AuTaW, (100) surface slab, ~8 Å thick, outermost Au replaced by Cu by DFT-HSE06 → calculated E_gap 0.00 eV
AuBi2Sr [P4/nmm], (100)-oriented surface, 7.1-Å-thick slab by vdW-DF3-opt1 → calculated E_gap 0.00 eV
chalcopyrite BCuSe2, (110)-oriented surface, 3.7-Å-thick slab by HISS → calculated E_gap 3.41 eV
AlGeSc [C2/m], (100)-oriented surface, 8.2-Å-thick slab by DFT-HSE06 → calculated E_gap 0.00 eV
SbAuF6 [Immm] by SCAN+rVV10 (remark: doubtful: so small a gap may close between the k-points) → calculated E_gap 0.03 eV
CaCu6Ge2 [P4/mmm] by DFT (LDA) → calculated E_gap 0.00 eV
PtTe2Ti6 [P-62m] by HISS → calculated E_gap 0.00 eV
Ba2Cu3O5 [Immm], (010)-oriented surface, 5.9-Å-thick slab by DFT-PBEsol → calculated E_gap 0.00 eV
C3Nb2V2 [C2/m], (001)-oriented surface, 10.0-Å-thick slab by SOGGA → calculated E_gap 0.00 eV
CsTe [Pbam] by GW (G0W0@PBEsol) → calculated E_gap 2.20 eV
CaRbSb [P4/nmm], (100)-oriented surface, 8.0-Å-thick slab by DFT (LDA) → calculated E_gap 0.72 eV
CuPt4 [I4/m], (110)-oriented surface, 4.3-Å-thick slab by DFT-HSE06 → calculated E_gap 0.00 eV
CdHg4Se3S2 [P1] by DFT-HSE06 → calculated E_gap 0.35 eV
YZn2Ga [P63/mmc], (10-10) surface, 3.7 Å film by DFT-r2SCAN → calculated E_gap 0.00 eV
Cs4O4Ru [C2/m], (010)-oriented surface, 6.6-Å-thick slab by DFT-r2SCAN → calculated E_gap 0.66 eV
Ga2Mg4N [I4_1/amd], (110)-oriented surface, 6.0-Å-thick slab by DFT (LDA) → calculated E_gap 0.00 eV